Formula & Symmetry & Case & Method & Remark & Result \\
\hline
CoPt2Ni3 & P-3m1 & - & HSE & doubtful: the run may have ended in a false, metastable or unconverged electronic or spin state & max. atomic spin moment m$_s$ 2.153 Bohr magnetons \\
Ga3SeS2 & - & sheet & GGA-PBEsol & doubtful & IP 5.96 eV \\
monoclinic MnCrY$_2$O$_6$ & No. 14 & (010) surface plane, 8.5 Å slab & PBEsol+DMFT & not the ground state & largest paramagnetic-state d-shell local moment at long times 3.847 Bohr magnetons; highest instantaneous on-site magnetic moment of the d electrons 3.936 Bohr magnetons \\
orthorhombic TaTi$_3$ & No. 44 & (100) surface plane, 8.4 Å slab & r²SCAN & - & surface energy 2.17 J m-2 \\
orthorhombic CrTi$_3$N$_4$ & No. 47 & point defect Mn$_{Ti}$ (site 2 of 2), substitution level 1/12 & r2SCAN+rVV10 & - & D(E) averaged from about 0.4 eV below to about 0.4 eV above E$_F$ 0.359 states/eV per atom; spin polarisation near the Fermi level -7.01 %; total spin magnetic moment of the cell 13.04 Bohr magnetons; max. atomic spin moment m$_s$ 3.793 Bohr magnetons \\
Y4AgZn & P4/mmm & (101) surface, 10.2 Å film & rev-vdW-DF2 & - & work function 3.10 eV \\
tetragonal Cu$_4$Pt$_5$ & No. 139 & (100) surface plane, 4.0 Å slab & HSE & - & work function 4.92 eV \\
rhombohedral Pd$_3$Hf & No. 166 & (0001) surface plane, 4.6 Å slab & GGA-PBEsol & - & computed E$_g$ 0.00 eV \\
cubic RhIr$_3$ & No. 221 & (111) surface plane, 4.4 Å slab & r²SCAN & doubtful & D(E) averaged from about 0.2 eV below to about 0.2 eV above E$_F$ 1.258 states/eV per atom \\
cubic AlFe$_2$Ge & No. 221 & point defect He$_{i}^{0}$, supercell size: 32 atoms, reference: pure elements & N12 & doubtful: it includes the strain energy of another functional's geometry & formation energy 4.70 eV \\
hexagonal InCu$_5$ & No. 189 & - & r²SCAN & - & D(E) averaged from about 0.4 eV below to about 0.4 eV above E$_F$ 0.270 states/eV per atom \\
MgRh2Si & Cmcm & neutral Rh vacancy, 24-atom cell, from the pure elements & r²SCAN & - & formation energy 1.92 eV \\